DFT results

Crystal, System, Functional, Remark, Shortest F_ads–Zn_surf bond distance [Å], Shortest Mo_ads–O_surf bond distance [Å], "min. d(H···F), H-bond with surface O-H as the donor [Å]", Largest change in Mo-F bond length on adsorption [Å]
hydroxylated wurtzite ZnO(0001) (5.6 bridging OH per nm²) with adsorbed MoF6, "adsorbed without dissociation, 0.92/nm²", r²SCAN+rVV10, "partly dissociated, with a bond stretched by over 18%; the slab has an unscreened polarization field; a bond of the surface opens", 2.15, 1.71, 1.69, 0.349